Simulation summary

Formula & System & Theory & Remark & Result \\
\hline
amorphous Ga-Zn mixed oxide with a molar Ga-to-Zn ratio of 1:5 & O atom (bonded to 1 Ga and 3 Zn at 1.93 to 2.16 Å), defect-free, quenched sample 6 & LAK on r2SCAN geometries & such values missed their lab check; a learned potential made the glass; the sign means little, as η is near 1 & nuclear quadrupole coupling constant C_Q of ¹⁷O 3.83 MHz \\
InGaZnO$_{4}$ in the amorphous state & O atom (bonded to 2 In, 1 Ga and 1 Zn; 2.98 Å from the defect) at an O vacancy holding two H (charge 0; as one H on metal and a hydroxyl; the missing O was bonded to 3 In; nearest metals In at 2.0 Å, In at 2.2 Å, In at 2.3 Å, Zn at 3.0 Å and In at 3.2 Å) & r²SCAN & such values missed their lab check; a learned potential made the glass; includes a lasting rearrangement of the glass & nuclear quadrupole coupling constant C_Q of ¹⁷O -1.60 MHz; asymmetry parameter of the nuclear quadrupole interaction 0.67 \\
amorphous In-Ga mixed oxide with a molar In-to-Ga ratio of 2:1 & O atom (bonded to 3 In and 1 Ga; 2.59 Å from the defect) at an O vacancy (charge 0; the missing O was bonded to 4 In; nearest metals In at 1.6 Å, In at 2.2 Å, In at 2.2 Å, In at 2.6 Å and In at 3.6 Å) & HSE06 on r2SCAN geometries & such values missed their lab check; a learned potential made the glass & nuclear quadrupole coupling constant C_Q of ¹⁷O 3.02 MHz \\
amorphous In-Ga-Zn-O (In:Ga:Zn = 4:1:1) & O atom (bonded to 1 In, 1 Ga and 1 Zn; to 2 In, 1 Ga and 1 Zn without the defect; 2.61 Å from the defect) at an O vacancy (charge +2; the missing O was bonded to 4 In; nearest metals In at 2.2 Å, In at 2.4 Å, In at 2.5 Å, In at 2.7 Å and In at 3.6 Å) & HSE06 on r2SCAN geometries & such values missed their lab check; a learned potential made the glass & nuclear quadrupole coupling constant C_Q of ¹⁷O 3.05 MHz \\
amorphous In-Zn mixed oxide with a molar In-to-Zn ratio of 1:1 & O atom (bonded to 1 In and 3 Zn; 2.93 Å from the defect) at an O vacancy holding one H (charge +1; as H on metal; the missing O was bonded to 1 In and 3 Zn; nearest metals Zn at 2.0 Å, In at 2.2 Å, Zn at 2.3 Å, In at 3.0 Å and Zn at 3.1 Å) & r²SCAN & such values missed their lab check; a learned potential made the glass; includes a lasting rearrangement of the glass & nuclear quadrupole coupling constant C_Q of ¹⁷O -1.44 MHz; asymmetry parameter of the nuclear quadrupole interaction 0.72 \\
amorphous In-Ga-Zn-O (In:Ga:Zn = 2:3:1) & O atom (bonded to 1 In and 2 Ga; 2.68 Å from the defect) at an O vacancy holding two H (charge 0; as two H on metals; the missing O was bonded to 1 In and 2 Ga; nearest metals Ga at 2.0 Å, In at 2.1 Å, Ga at 2.5 Å, In at 3.0 Å and Ga at 3.4 Å) & HSE06 on r2SCAN geometries & such values missed their lab check; a learned potential made the glass & nuclear quadrupole coupling constant C_Q of ¹⁷O 5.44 MHz \\
amorphous In-Ga-Zn-O (In:Ga:Zn = 5:1:6) & O atom (bonded to 3 In and 1 Zn; 3.24 Å from the defect) at an O vacancy (charge +2; the missing O was bonded to 2 In and 2 Zn; nearest metals Zn at 2.2 Å, In at 2.2 Å, Zn at 2.6 Å, In at 2.6 Å and Ga at 3.3 Å) & LAK on r2SCAN geometries & such values missed their lab check; a learned potential made the glass & nuclear quadrupole coupling constant C_Q of ¹⁷O 3.59 MHz \\
amorphous Ga-Zn oxide (Ga:Zn = 2:1) & O atom (bonded to 3 Ga; 2.52 Å from the defect) at interstitial H (charge -1; as H on metal; nearest metals Zn at 1.7 Å, Ga at 1.7 Å, Ga at 2.8 Å, Ga at 3.0 Å and Ga at 3.4 Å) & r²SCAN & such values missed their lab check; a learned potential made the glass; usually not the lowest form at this charge & nuclear quadrupole coupling constant C_Q of ¹⁷O 4.25 MHz; asymmetry parameter of the nuclear quadrupole interaction 0.89 \\